Calculated properties

Formula & Space group & Case & Method & Remark & Result \\
\hline
Zn$_{6}$MgO$_{7}$ & C2/m, monoclinic & - & PBE & doubtful & hole effective mass (harmonic mean over directions) 0.873 m₀ \\
Ga$_{3}$InSe$_{3}$S & P3m1, trigonal & biaxially strained by -2% in the (0001) plane & r2SCAN+rVV10 & - & hole effective mass (harmonic mean over directions) 0.407 m₀; strain energy E$_{s}$ 7.682 meV/atom; half-trace of the in-plane stress tensor (compression negative) -2.554 GPa \\
CsSbP$_{2}$O$_{8}$ & P$\bar{3}$, trigonal & uniaxially strained by +0.8% along [0001] & optB88-vdW & - & hole effective mass (harmonic mean over directions) 2.534 m₀; strain energy E$_{s}$ 0.199 meV/atom; applied uniaxial stress (σ > 0 for tension) 0.480 GPa \\
ZrSSe & - & sheet, both in-plane lattice constants changed by +0.5% & GFN1-xTB (tight binding) & - & hole effective mass (harmonic mean over directions) 0.496 m₀; strain energy E$_{s}$ 0.427 meV/atom; average in-plane stress σ$_{2D}$ (+ tensile, − compressive) 0.319 N/m \\
VTaO$_{5}$ & P2/m, monoclinic & biaxially strained by +2% in the (001) plane & GLLB-SC & doubtful & hole effective mass (harmonic mean over directions) 9.316 m₀ \\
Sn$_{3}$HfSe$_{6}$S$_{2}$ & - & sheet, both in-plane lattice constants changed by +1.5% & optB86b-vdW & doubtful & hole effective mass (harmonic mean over directions) 0.444 m₀ \\
Ga$_{3}$B$_{2}$P$_{5}$ & R3m, rhombohedral & - & PBE & - & hole effective mass (harmonic mean over directions) 0.245 m₀ \\
SnHf$_{2}$S$_{3}$Se$_{3}$ & - & sheet, both in-plane lattice constants changed by -1.5% & PBE & - & hole effective mass (harmonic mean over directions) 0.228 m₀; strain energy E$_{s}$ 4.866 meV/atom; average in-plane stress σ$_{2D}$ (+ tensile, − compressive) -1.300 N/m \\
As$_{4}$Se$_{4}$BrClI$_{2}$ & - & sheet, uniaxial strain of +2.25% parallel to the shortest primitive vector & PBE & - & hole effective mass (harmonic mean over directions) 1.184 m₀ \\
Nb$_{2}$AlScO$_{8}$ & C222, orthorhombic & +3.6% biaxial strain parallel to (010), zero out-of-plane strain & optB88-vdW & doubtful & hole effective mass (harmonic mean over directions) 1.772 m₀ \\
AlInPAs & Pmm2, orthorhombic & +1.8% [100]/[010] shear strain & PBEsol & - & hole effective mass (harmonic mean over directions) 0.185 m₀; strain energy E$_{s}$ 0.608 meV/atom; stress in shear 0.447 GPa \\
NbTaO$_{5}$ & Cm, monoclinic & biaxially strained by -2.25% in the (001) plane & GLLB-SC & - & hole effective mass (harmonic mean over directions) 1.771 m₀ \\
NbLi$_{6}$AsO$_{8}$ & P2, monoclinic & uniaxially strained by +1% along [010] & vdW-DF-C09 & doubtful & hole effective mass (harmonic mean over directions) 1.877 m₀ \\
Ga$_{4}$ZnMgO$_{8}$ & F$\bar{4}$3m, cubic & - & PBE & - & hole effective mass (harmonic mean over directions) 2.442 m₀; Hill shear modulus 76.15 GPa; isotropic Young's modulus in the Voigt–Reuss–Hill (VRH) scheme 198.0 GPa; elastic stiffness coefficient c$_{11}$ 226.9 GPa; elastic stiffness coefficient c$_{12}$ 134.4 GPa \\
YIn2N3 & C2/c & -3% biaxial strain in the (001) plane & PBEsol & doubtful & hole effective mass (harmonic mean over directions) 0.664 m₀ \\
TiZrPbCaO$_{6}$ & Pm, monoclinic & biaxially strained by +1% in the (010) plane & PBEsol & doubtful & hole effective mass (harmonic mean over directions) 1.989 m₀ \\